Computed values

At the AM05 level, tetragonal TaSbO5 [I4mm] shows an effective mass of electrons of 0.92 m_0. As measured, SiO2 (amorphous) has an electron mass of 0.5 m_e (film, tunnelling effective mass, thermally grown thin oxide, Fowler-Nordheim tunnelling). According to PBEsol, tetragonal SiO2 (silicon(IV) oxide) [I4/mmm] (at 12 GPa) has an effective mass of electrons of 0.63 m_0. When unstrained B (β-rhombohedral, R-3m) is measured, the electron mass is 4.5 m_e. At the PBEsol level, alpha-elemental boron [R-3m] ((10-10) biaxial strain, ε∥ = -2.4%, ε⊥ = 0) shows an effective mass of electrons of 1.61 m_0. At the LDA level, Sb4SSe3I4 [Pm] shows an effective mass of electrons of 0.30 m_0. According to LDA, caesium silver bismuth chloride double perovskite [Fm-3m] has an effective mass of electrons of 0.36 m_0. At the LDA level, K2Te [Fm-3m] (+6.75% shear strain between [001] and [110]) shows an effective mass of electrons of 0.28 m_0. At the PBE+D3(BJ) level, trigonal CdHgZn2S4 [P3m1] shows an effective mass of electrons of 0.11 m_0. According to PBEsol, SiGe [P3m1] (+2% biaxial strain in the (10-10) plane, other dimensions held) (remark: doubtful: the gap is so narrow that the bands may be inverted) has an effective mass of electrons of 0.14 m_0. At the vdW-DF-cx level, tetragonal BaSnHf2O6 [P4/mmm] (remark: doubtful) shows an effective mass of electrons of 0.86 m_0. At the PBEsol level, tetragonal La2ScAlSe6 [P4/mmm] shows an effective mass of electrons of 0.35 m_0. According to TASK, hexagonal CaHgSnSe3 [P-6] has an effective mass of electrons of 1.28 m_0. According to LDA, tetragonal ZrSi4GeN8 [I-4] has an effective mass of electrons of 0.55 m_0. According to PBE, trigonal CdHgZn2Te4 [P3m1] has an effective mass of electrons of 0.04 m_0. At the PBEsol level, trigonal ScInGa2O6 [P-3m1] shows an effective mass of electrons of 0.28 m_0. At the PBE level, HfSn3O8 [Pmmm] (+2.25% shear strain between [100] and [001]) (remark: doubtful: the differences between the cells may be largely numerical noise or rounding) shows an effective mass of electrons of 0.24 m_0. At the RPBE level, monoclinic aluminum orthoniobate (-0.5% uniaxial strain parallel to [100]) (remark: doubtful) shows an effective mass of electrons of 1.39 m_0.